{"compound": "VNi₂Ge", "space_group": "I4/mmm", "method": "PBEsol+SOC", "computed band-gap energy [eV]": 0.00}
{"compound": "W4ReMo3Sn4", "space_group": "Amm2", "method": "r2SCAN", "a [Å]": 4.499, "b [Å]": 4.499, "lattice constant c [Å]": 21.99, "crystal density [g/cm³]": 12.57, "average nearest-neighbor distance [Å]": 2.736, "shortest center-to-vertex distance in the Re coordination polyhedron [Å]": 2.663}